CoGeNiSi (Pm, monoclinic), superlattice, 1/1 stacking; PBE; formation energy: -0.39 eV/atom
CoFeNiPt (Pmmm, orthorhombic); PET-OMat-S (machine-learned potential); formation energy: -0.15 eV/atom
GeSiVZr (Pmm2, orthorhombic); rVV10 (remark: doubtful: it includes the strain energy of another functional's geometry); formation energy: -0.21 eV/atom
schiavinatoite (BNbO4); rSCAN (remark: doubtful: it includes the strain energy of another functional's geometry); formation energy: -2.76 eV/atom
A15 Mo3Al (Pm-3n); r²SCAN; formation energy: -0.26 eV/atom
ordered Zr0.5Ti0.5Cl4 (P2, monoclinic), superlattice, 1/1 stacking; PBE+D3(BJ); formation energy: -1.81 eV/atom
AlAsGaInP2 (Pmm2, orthorhombic), superlattice, 2/2 stacking; PET-MAD-S 1.6 (machine-learned potential); formation energy: -0.51 eV/atom
Ga3AlSb2As2 (Pmm2), 2 + 2 superlattice; PBEsol; formation energy: -0.20 eV/atom
NbO8Sc2Ta (Cmmm, orthorhombic), superlattice, 1/1 stacking; SevenNet-l3i5+D3(BJ) (machine-learned potential); formation energy: -3.09 eV/atom
Sr2TiSnO6 (P4/mmm); PBEsol; formation energy: -2.75 eV/atom
InNb6Pt (P-4m2, tetragonal), superlattice, 2/2 stacking; LDA (remark: doubtful: it includes the strain energy of another functional's geometry); formation energy: -0.22 eV/atom
BiO3Ru (R3c, rhombohedral); PBEsol (remark: doubtful: it includes the strain energy of another functional's geometry); formation energy: -1.00 eV/atom
Al4CoCu2Ni (P4/mmm, tetragonal), superlattice, 2/2 stacking; PET-OMat-S (machine-learned potential); formation energy: -0.43 eV/atom
Hf3Zr3O2 (P321), 1 + 1 superlattice; RPBE (remark: doubtful: it includes the strain energy of another functional's geometry); formation energy: -1.24 eV/atom
WTe2 (tungsten ditelluride), 2D sheet; r2SCAN+rVV10; formation energy: 0.00 eV/atom
HfReV (Imma, orthorhombic); BLYP; formation energy: -0.44 eV/atom